Calculated properties

orthorhombic BaSrTi₂O₆ in Amm2 by DFT (PBE) -> computed band gap 2.16 eV; vs expt.: Ba0.5Sr0.5TiO3 (alloy, Pm-3m): optical gap = 3.96 eV (film)
orthorhombic Ba₃Ti₂O₇ in Fmm2 by r2SCAN meta-GGA -> computed band gap 2.57 eV